{"compound": "NbAl3", "space_group": "I4/mmm, tetragonal", "system": "Cu-for-Al substitution, lowest-energy inequivalent site", "method": "r²SCAN", "Cu Bader charge [e]": -1.01, "local magnetic moment on Cu [μB]": 0, "V_rel [Å^3]": -2.2, "nearest Cu–Al separation [Å]": 2.63, "nearest Cu–Nb separation [Å]": 2.92}
{"compound": "bare (111) face of Cu2O", "system": "surface Cu atom (bonded to O, and to O of the adsorbate; 0.6 Å below the adsorbate-free surface's top heavy atom) beside reacted CF3COOH (split into C2F3O2 (on Cu) and H (on O)), adsorption density 0.81 nm⁻²", "method": "r²SCAN on r²SCAN+rVV10 geometries", "remark": "another termination may be more stable; the surface is metastable, as it has a lower form; includes a rearrangement of the slab; other products may be lower", "ground-state Bader charge of Cu [e]": 0.58, "Bader charge on Cu in the core-hole state, including the charge of the hole [e]": 1.14}
{"compound": "bare Cu(100) surface", "system": "surface Cu atom (bonded to 8 Cu, and to Cl of the adsorbate; 0.1 Å above the adsorbate-free surface's top heavy atom; one of 3 alike) beside reacted HCl (split into Cl (on Cu) and H (on Cu)), adsorption density 0.99 nm⁻²", "method": "r²SCAN on r²SCAN+rVV10 geometries", "remark": "other products may be lower", "ground-state Bader charge of Cu [e]": 0.12, "Bader charge on Cu in the core-hole state, including the charge of the hole [e]": 0.60}